Simulation summary

1. B33 HfPt in Cmcm: r2SCAN meta-GGA mean linear thermal expansion (1000 K) 8.3 ppm/K